Calculated properties

crystal, space group, case, method, remark, result
L10 PdAg, #123, -, r2SCAN, -, shear modulus 44 GPa; Young's modulus 118 GPa
tetragonal Pd16SiBi7, #139, -, r2SCAN, -, energy of formation -0.25 eV/atom
cubic Sc3TaC4, #221, -, r2SCAN, -, density 6.29 g/cm³; energy above competing phases 175 meV/atom; cohesive energy 6.85 eV/atom; states at Fermi level 0.40 per eV per atom
triclinic HgSbTeF7, #2, -, r2SCAN+rVV10, with spin-orbit coupling, energy above competing phases 77 meV/atom
trigonal Ni6Sc2O9, #162, -, r2SCAN+U, -, density 5.70 g/cm³; energy above competing phases 55 meV/atom
orthorhombic Sc2Si3S, #63, (0 1 0) surface plane, r2SCAN, -, surface energy 0.48 J/m2
tetragonal TbNi2Si2, #139, -, r2SCAN, -, shear modulus 78 GPa; Young's modulus 199 GPa
tetragonal MgHfAs2, #141, (0 0 1) surface plane, r2SCAN, -, surface energy 0.64 J/m2
orthorhombic TaO(AsO4), #62, -, r2SCAN, -, density 5.05 g/cm³; energy above competing phases 9 meV/atom; cohesive energy 5.79 eV/atom
rhombohedral GaCrO3, #155, -, r2SCAN+U, -, energy of formation -2.25 eV/atom
trigonal Li2MgO2, #164, -, HSE06, -, computed least direct gap 6.81 eV
tetragonal La2InO2, #139, -, r2SCAN+rVV10, -, volume 23.4 Å³/atom
tetragonal RbAlTe2, #140, -, HSE06, -, computed least direct gap 2.74 eV; computed band gap with spin-orbit coupling 2.35 eV
triclinic La5NSe4, #2, without spin polarization, r2SCAN, -, volume 26.4 Å³/atom
cubic Sr5Rh6Ga6, #229, -, r2SCAN, -, volume 21.4 Å³/atom
cubic CuZn4S4Cl, #198, -, r2SCAN+rVV10, -, computed band gap 2.00 eV
Ru2Ir2Cu, P-3m1, -, r2SCAN, -, bulk modulus 306 GPa
tetragonal Ni2CuZn2Si, #123, -, r2SCAN, -, bulk modulus 163 GPa
orthorhombic CoSc2O4, #62, -, r2SCAN+U, -, volume 11.3 Å³/atom
LaNb3O9, Pna21, -, PBEsol, -, volume 13.9 Å³/atom
tetragonal PbY4Te3, #139, -, r2SCAN+rVV10, -, net moment 0.00 μB/atom
rhombohedral U3(BO3)2Cl12, #148, -, r2SCAN+rVV10, -, density 3.49 g/cm³; energy above competing phases 92 meV/atom; cohesive energy 4.90 eV/atom
CoRuP2, P21/m, -, r2SCAN, -, shear modulus 108 GPa; Young's modulus 276 GPa
RbAgHfTe2S, P21/m, -, r2SCAN+rVV10, -, volume 28.6 Å³/atom